{"formula": "HfAgZn2", "sg": "Immm", "xc": "HSE06", "computed band gap [eV]": 0.00}
{"formula": "rhombohedral Se4O9", "sg": "R-3", "xc": "r2SCAN+D3(BJ)", "remark": "without LO-TO splitting", "top optical phonon [cm⁻¹]": 855}
{"formula": "ScAl3GeO8", "sg": "Cm", "xc": "PBEsol", "mean electronic relative permittivity": 3.529, "long-wavelength refractive index (mean over directions)": 1.879}
{"formula": "Ta4C2SiGe", "sg": "P-6m2", "xc": "rSCAN", "volume [Å³ per atom]": 13.9}
{"formula": "rhombohedral Ca2RhZn3", "sg": "R-3m", "xc": "PBEsol", "resistivity times mean free path, ρλ (in the basal plane) [10⁻¹⁶ Ω m²]": 11.15, "resistivity times mean free path, ρλ (along c) [10⁻¹⁶ Ω m²]": 18.31, "Poisson's ratio (Hill average)": 0.304, "longitudinal speed of sound in a polycrystal [km/s]": 4.571, "transverse speed of sound in a polycrystal [km/s]": 2.425, "elastic Debye temperature [K]": 307.2}
{"formula": "orthorhombic Ba2MgCd3Ge4", "sg": "C222", "case": "biaxially strained by +0.5% in the (001) plane", "xc": "PET-OMAD-S (machine-learned potential)", "volume [Å³ per atom]": 24.3}
{"formula": "zinc blende MgSe", "sg": "F-43m", "case": "biaxially strained by +1.5% in the (001) plane", "xc": "r2SCAN+D3(BJ)", "static permittivity": 6.6}
{"formula": "monoclinic Li6YLuAs4", "sg": "C2/m", "xc": "r²SCAN", "hole mass (harmonic mean over directions) [m_e]": 0.280, "highest zone-centre vibration of the computed cell [cm⁻¹]": 468.9, "energy of mixing from Li3YAs2 and Li3LuAs2 in the P-3m1 structure [meV/atom]": 1.159}
{"formula": "trigonal SrBeSbH", "sg": "P3m1", "xc": "PBEsol+D3(BJ)", "hole mass (harmonic mean over directions) [m_e]": 0.728}
{"formula": "cubic Ba2SrSO6", "sg": "Fm-3m", "xc": "LDA", "transverse speed of sound in a polycrystal [km/s]": 3.418, "elastic Debye temperature [K]": 480.3}
{"formula": "hexagonal BaCaOS", "sg": "P6_3mc", "xc": "SevenNet-l3i5 (machine-learned potential)", "remark": "without LO-TO splitting", "top optical phonon [cm⁻¹]": 548}
{"formula": "tetragonal K2ZnSiS4", "sg": "I-4", "xc": "r²SCAN", "static permittivity": 8.9}